DFT results

compound; system; functional; ZPE correction [eV]
gaseous GaCpMe2⁺; doublet, cation of: (cyclopentadienyl)dimethylgallium; ωB97X-D3(BJ); 4.207
gaseous BCl(NMe2)2; name: chlorobis(dimethylamino)borane; ωB97X-D3(BJ); 4.719
gaseous Ir(acac)(C4H6)⁺; doublet, cation of: (acetylacetonato)(butadiene)iridium; ωB97X-D3(BJ); 5.549
gaseous GaCl2(NMe3)⁺; singlet, cation of: dichloro(trimethylamine)gallium; ωB97X-D3(BJ); 3.471